Computed values

We ran DFT-PBEsol on layered hexagonal Al$_{0.67}$Sc$_{0.33}$N (layers constrained to be planar) co-doped with 4.17% Ca on the cation sublattice and 4.17% O on the anion sublattice (relaxed lattice parameters and positions (zero stress), one Al$_{30}$Sc$_{16}$Ca$_2$N$_{46}$O$_2$ SQS, no configurational averaging) (remark: not checked against measurements) and found that its unit-cell parameter a is 3.452 Å and its lattice parameter c is 4.324 Å.
When the N interstitial in α-Al$_2$O$_3$ (minimum-energy configuration at every charge state) is calculated with DFT-HSE06 (remark: not checked against measurements), the relaxation volume at charge -1, Fermi level at the top of the valence band is 9.7 Å^3, the relaxation volume of the defect with charge -1, electron chemical potential at the CBM is 1.5 Å^3, the biaxial strain coefficient of the formation energy ((001) plane, tensile strain positive) in charge state -1, Fermi energy at the valence-band maximum is -334 meV/%, the dE_f/dε for uniaxial stress ∥ [100] (ε > 0 in tension, q = -1, E$_F$ = E$_{VBM}$, min. over orientations) is -167 meV/% and the maximum strain derivative of the defect formation energy over orientations, uniaxial tension along [100], charge state -1, Fermi level at the VBM is -77 meV/%.
When the reaction Si-CH3 + H2S → Si-SH + CH4 of one molecule with one Si-CH3 bond in organosilicate glass (SiCOH) with two methyl groups to three Si (modelled as Si27C18O45H54) (at one 1.84 Å bond picked for a low product, with the attacked Si bonded to 3 O and 1 C, and the leaving C to 3 H and 1 Si at angles of 110°, 111° and 111° to the bond) is calculated with PBE0-D3(BJ) on r2SCAN+rVV10 geometries (remark: the same calculation in r2SCAN+rVV10 missed its lab check on reaction energies; the glass is a bond-switching model), the reaction energy ΔE (from the isolated molecule and bare glass, byproduct released as gas, negative if favorable) is -0.74 eV.
When niobium- and nitrogen-doped tetragonal Hf$_{0.5}$Zr$_{0.5}$O$_2$ (space group P42/nmc) with Nb on 12.5% of the cation sites and N on 6.25% of the anion sites (relaxed lattice parameters and positions (zero stress), one Hf$_{14}$Zr$_{14}$Nb$_4$O$_{60}$N$_4$ SQS, no configurational averaging) is calculated with r2SCAN+rVV10, the density is 8.013 g cm⁻³ and the effective polar-mode frequency is 189 cm^-1.